Computed values

DFT (r2SCAN) gives an O atom (bonded to 2 Ga and 1 Zn; 3.31 Å from the defect) at interstitial H (charge +1; as a hydroxyl; nearest metals Ga at 2.4 Å, Ga at 2.5 Å, In at 2.5 Å, In at 2.6 Å and Zn at 3.3 Å) in amorphous InGaZnO₄ (remark: not checked against measurements; a learned potential made the glass; without the cell's charged background, about 0.2 eV higher per unit of positive charge; with the core hole its sign may differ) an initial-state O 1s core-level binding energy shift relative to the O average in the defect-free film of 0.59 eV and an initial-state O 1s core-level binding energy shift relative to the same atom in the defect-free structure of 0.08 eV.